DFT results

1. S1 Te1 Ti1 (space group P2/m): rVV10 density of states within about 0.2 eV of the Fermi level 0.364 states/eV per atom, shear modulus (Hill average) 19.93 GPa, Young's modulus (Hill average) 50.47 GPa, Poisson's ratio (Hill average) 0.266
2. I4 In1 O12 Rb1 (space group C2): M06-HF calculated band gap 11.1 eV
3. Mg5 Se3 Te3 Zn1 (space group P3m1), biaxially strained by -1.5% in the (11-20) plane: PET-MAD-S 1.6 (machine-learned potential) energy relative to the unstrained cell 2.769 meV/atom, mean in-plane stress, positive in tension -0.989 GPa
4. Mg2 O4 Si1 (space group P-3m1), -0.75% [1-100] uniaxial strain: r2SCAN median energy of the optical transitions 13.27 eV, energy relative to the unstrained cell 0.345 meV/atom, uniaxial stress, positive in tension -1.162 GPa
5. Al3 Rh1 (space group P6_3/mmc): HSE06 formation energy -0.8 eV/atom
6. CrNb3C2N2 (space group P3m1): r2SCAN+rVV10 volume 10 Å³/atom
7. Hg5 Ta1 (space group P4/mmm): PBEsol formation energy 0.2 eV/atom
8. Rh, biaxially strained by +1% in the (110) plane: AM05 density of states within about 0.2 eV of the Fermi level 1.316 states/eV per atom, mean Fermi velocity 6.064 10⁵ m/s, energy relative to the unstrained cell 4.925 meV/atom, mean in-plane stress, positive in tension 6.105 GPa
9. K2TaBr6 (space group Fm-3m), +1.5% biaxial strain in the (001) plane: r2SCAN volume 32 Å³/atom
10. Mo1 Nb2 Ta1 W12 (space group Fmmm): PBEsol density of states within about 0.4 eV of the Fermi level 0.433 states/eV per atom
11. K2 Mg1 S1 Se3 Zr1 (space group P1): r2SCAN volume 25 Å³/atom
12. Te2 W1 (space group P-6m2): HSEsol calculated band gap 1.3 eV [experimental value: Te2 W1 (1T'): band gap = 0.06 eV (monolayer, film, epitaxial, approximate, spin-orbit gap, STS and ARPES)]
13. Ag1 Li4 (space group I4/m): PBEsol calculated band gap 0.0 eV
14. In1 Ta7 (space group Cmmm): PET-OMat-S (machine-learned potential) volume 19 Å³/atom
15. Ge1 Mn8 (space group I4/mmm), biaxially strained by +1.6% in the (001) plane: r2SCAN volume 11 Å³/atom
16. Co1 Mn1 Ni8 Pd2 (space group P-1), biaxially strained by +0.8% in the (001) plane: PET-OMat-S (machine-learned potential) volume 12 Å³/atom
17. NbAs (space group I41md), +0.75% shear strain between [100] and [001]: HSE06 energy relative to the unstrained cell 0.171 meV/atom, shear stress 0.502 GPa
18. TaNbSe (space group P4mm), on the lattice of TaNbS: r2SCAN+D3(BJ) mean distance to the nearest neighbour 2.653 Å, mean distance from the Se site to its 5 nearest neighbours 2.631 Å
19. Ga2 Se4 Te1 (space group I4/m), +2% [001] uniaxial strain: PBEsol volume 25 Å³/atom
20. Co1 Ni1 Pt1 (space group P3m1), biaxially strained by +1.5% in the (11-20) plane: EAM (force field) volume 12 Å³/atom
21. Fe2Cu3Ge (space group P63/mmc): PBEsol+DMFT largest lasting moment of a d shell in the paramagnet 2.321 μB, largest instantaneous moment of a d shell 2.610 μB
22. BaTiAs2O8 (space group P-3): LDA (remark: doubtful: it includes the strain energy of another functional's geometry) formation energy -2.3 eV/atom
23. Ba2 O5 Sc2 (space group P4/mmm): HSE06 calculated band gap 3.0 eV
24. PbCu3Te2Se2 (space group Fmm2): PBEsol elastic Debye temperature 176.1 K